adsorbate-free Mo (110) facet, surface Mo atom (bonded to 10 Mo, and to C of the adsorbate; level with the adsorbate-free surface's top heavy atom) beside intact adsorbed HCOOH, coverage 0.89 per nm² by r2SCAN on r2SCAN+rVV10 geometries -> Bader effective charge of molybdenum in the ground state 0.20 e, Bader charge of Mo with the core hole (hole charge included) -0.26 e